{"formula": "glassy InGaZnO₄", "case": "In atom (with a share of the trapped electrons; neighbours O at 2.13, 2.15, 2.17 and 2.22 Å; nearest metal Ga at 2.74 Å; 5.53 Å from the defect) at interstitial H (charge -1; as a hydroxyl; nearest metals Ga at 2.5 Å, Ga at 2.7 Å, In at 2.7 Å, Zn at 2.7 Å and Ga at 2.8 Å)", "xc": "HSE06 on r2SCAN geometries", "remark": "such values missed their lab check, which had only other elements; a learned potential made the glass; it may ionize in a larger cell; metals trap two of the electrons, and in HSE06 such forms are almost never as stable as charge +1; includes a lasting rearrangement of the glass", "indium-115 quadrupolar coupling C_Q [MHz]": 313, "asymmetry parameter η of the electric field gradient tensor": 0.23}
{"formula": "gaseous RhHF2", "xc": "ωB97M-V//PBE0-D3(BJ)", "E(BS singlet) − E(triplet) [kJ/mol]": 31.2}
{"formula": "monoclinic Ga₂O₃", "case": "W(Ga) defect, charge +2, spin 1/2, on the Ga site with 6 O at a mean 2.00 Å, about Cs symmetry, nucleus: O with 3 Ga at 1.91 to 2.12 Å and 1 W at 2.07 Å, 2.07 Å from the atom with the most spin, mean of 2 alike", "xc": "PBEsol on HSE06 geometries", "a_iso(¹⁷O) [MHz]": -2.05, "anisotropic ¹⁷O hyperfine coupling constant b (A∥ = a + 2b) [MHz]": -3.54, "e²qQ/h for ¹⁷O [MHz]": -2.09, "spin density integrated over the atom's Voronoi cell [electrons]": 0.040}
{"formula": "surface reaction HCl* + O* → OH* + Cl* on the Co/Si-terminated CoSi(100) surface", "xc": "optB88-vdW//rev-vdW-DF2", "remark": "the same calculation in rev-vdW-DF2 missed its lab check; no saddle, as the path falls straight to the products", "barrier along the proposed path, relative to the separately adsorbed reactants [eV]": 0.14}